First-principles data

silicon dangling bond back-bonded to three nitrogen atoms near the interface of Si3N4 on polar GaN faces, a-Si3N4/GaN(000-1) N-face, interface 2, 1.0 Å into the a-Si3N4 / HSE06 (remark: one site in one model; this method missed its lab check; includes rebonding) / optical (vertical) defect level for charge 0 → +1, referenced to the valence band edge of GaN 1.07 eV / Franck-Condon relaxation energy in charge state +1 after the vertical transition from 0 1.99 eV / mass-weighted structural difference between the equilibrium geometries in charge states +1 and 0 8.2 amu^½ Å
Sn(NMe2)4 adsorbed on α-cristobalite SiO2(101) with 2.4 OSiMe3 and 2.4 OH per nm², coverage 0.61 per nm², intact / r2SCAN+rVV10 (remark: not checked against measurements; one of several forms of this termination; at best metastable, as a reacted form is lower in r2SCAN+rVV10) / adsorption energy, negative when adsorption is favourable -0.85 eV
solid In2(C10H22N2O2)(Me)4 (C10H22N2O2 has SMILES CC(C)(C)N([O-])CCN([O-])C(C)(C)C), molecular solid in C2/c, primitive cell of 2 formula units, assumed to pack like the corresponding gallium compound / rev-vdW-DF2 (remark: this method missed its lab check on differences between like compounds; the real compound may be bridged, and far less volatile; this functional's sublimation energies depend on the pseudopotentials) / energy of sublimation in the static-lattice approximation 120.3 kJ/mol / ΔH_sub(298 K) estimated as ΔE_static − 2RT 115.4 kJ/mol / intermolecular cohesive energy (molecules fixed in their crystal conformation) 123.4 kJ/mol / single-molecule energy change on optimisation in vacuo from the solid-state geometry -3.0 kJ/mol
Cu3Al in Pmmn, ideal stoichiometry, b axis longer than a axis / PBEsol + transition-state theory with r2SCAN vibrations (remark: the same calculation in r2SCAN missed its lab check on diffusion in compounds; leaves out a mechanism that could be faster; a lower path may exist) / Ea of the net-transport (non-tracer) diffusivity of Al along b at 300 °C 2.16 eV / log₁₀(Db / cm² s⁻¹) for net Al transport at 100 °C (non-tracer) -30.6 / log₁₀(Db / cm² s⁻¹) for net Al transport at 300 °C (non-tracer) -20.4 / log₁₀(Db / cm² s⁻¹) for net Al transport at 400 °C (non-tracer) -17.6
Co-doped Σ19(331)[1-10] symmetric tilt GB of fcc Cu, one Cu atom replaced by solute per 1.11 nm² of GB, 3.3 Å from the boundary plane / r²SCAN (remark: this method missed its lab check) / E_seg relative to a substitutional site in bulk Cu (negative if bound) 0.00 eV
BN in F-43m, interstitial F, charge -1, no free-carrier scattering / HSE06 (partly with r2SCAN force constants) + T-matrix and Boltzmann transport (remark: the same calculation in r2SCAN missed its lab check on dopants that give free carriers; the defect's scattering is probably a little low) / lattice contribution to the thermal conductivity at room temperature with 1 × 10¹⁷ defects per cm³ 903 W/(m K) / kL (300 K, defect conc. 1e18 cm⁻³) 882 W/(m K) / phononic thermal conductivity at room temperature with 1 × 10¹⁹ defects per cubic centimetre 741 W/(m K) / κ_latt(300 K) at a defect concentration of 1×10²⁰ cm⁻³ 383 W/(m K) / phonon thermal conductivity at room temperature and a defect density of 1 × 10²¹ cm⁻³ 145 W/(m K)
baddeleyite (zirconium dioxide), N interstitial (N_i), charge-state-specific ground-state geometry / HSE06 (remark: the supercell may bias an open shell's anisotropy; not checked against measurements) / algebraically smallest eigenvalue of Pij, the elastic dipole tensor, in the +2 charge state with EF at the valence-band edge (positive if the crystal expands) 4.0 eV / intermediate principal component of the defect elastic dipole in charge state +2, Fermi energy at the valence-band maximum, positive for a defect that expands the host 8.1 eV / largest principal elastic dipole component, q = +2, Fermi level referenced to and set at the VBM (positive sign for lattice dilation) 11.4 eV
zincblende Al0.67Sc0.33N with 8.33% of the cations replaced by Be and 8.33% of the anions by O, zero external stress, random alloy modelled by one Al28Sc16Be4N44O4 SQS / r2SCAN+rVV10 / effective CN of N 3.7 / average bond length of N 1.924 Å / effective CN of O 2.5 / average bond length of O 1.816 Å